DFT results

We ran r2SCAN+rVV10 on ClF<sub>3</sub> on the 2×1 reconstructed Si(100) surface terminated by one F per dimer atom (coverage 0.85 per nm², reacted: split into Cl (on Si) and 3 × F (on Si), 3 Cl-F bonds opened) (remark: not checked against measurements; other products may be lower) and found that its reactive adsorption energy from the gas (negative if exothermic) is -11.68 eV.